Calculations on a bilayer of α-In2Se3 (fourfold side up) on α-In2Se3 (fourfold side down) in AbBcA AcBbA stacking (compressive normal stress of 8 GPa across the layers, letters run bottom to top, capital letters denote anions) with rev-vdW-DF2 (remark: not checked against measurements; rough, as the gap is nearly or fully closed; a layer's own planes slip at some shifts, so it may keep its form only by symmetry; the stacking is a saddle in r2SCAN+rVV10 once the layers' own planes may shear; sensitive to the choice of valence shells) yield an energy (enthalpy) relative to AbBcA BaCcB stacking of 701.51 meV per unit cell and an interlayer spacing between the facing atomic planes of 3.111 Å.